Simulation summary

Q: What does optB88-vdW//rev-vdW-DF2 give for the reaction Ru(CH2CHCHCH2)(CO)3* → Ru(CH2CHCHCH2)(CO)2* + CO* on Ru(0001) precovered with 7.5 CO per nm² (1.59 nm² cell) (remark: the same calculation in rev-vdW-DF2 missed its lab check on clean surfaces' barriers; the saddle has no imaginary mode on a rigid slab; it binds differently on the clean surface)?
A: The difference in gas-referenced transition-state energy between the covered and clean surfaces (covered − clean) is 0.47 eV.

Q: What does r2SCAN+rVV10//rev-vdW-DF2 give for the reaction Ir(hfac)(CO)2* → Ir(CO)2* + hfac* on Ir(111) precovered with 5.6 CO per nm² (1.61 nm² cell, hfac: hexafluoroacetylacetonate) (remark: the same calculation in rev-vdW-DF2 missed its lab check on clean surfaces' barriers; DFT didn't follow the whole path; the clean surface's value is doubtful)?
A: The difference in gas-referenced transition-state energy between the covered and clean surfaces (covered − clean) is 0.97 eV.

Q: What does RPBE//rev-vdW-DF2 give for the surface reaction CH3CH2OH_ads → CH3CHOH_ads + H_ads on Mo(110) with 10.7 × 10¹⁴ cm⁻² of preadsorbed CO (slab cell with a surface area of 1.12 nm²) (remark: it binds differently on the clean surface)?
A: The difference in gas-referenced transition-state energy between the covered and clean surfaces (covered − clean) is 2.15 eV.

Q: What does r2SCAN+rVV10//rev-vdW-DF2 give for NH3* → NH2* + H* on EtCp-precovered Rh(111) (1.9 EtCp/nm²) (slab cell with a surface area of 1.57 nm²) (remark: the same calculation in rev-vdW-DF2 missed its lab check on clean surfaces' barriers; the slab's lower magnetic state isn't used; the clean surface's cell may differ in width)?
A: The difference in gas-referenced transition-state energy between the covered and clean surfaces (covered − clean) is 0.23 eV.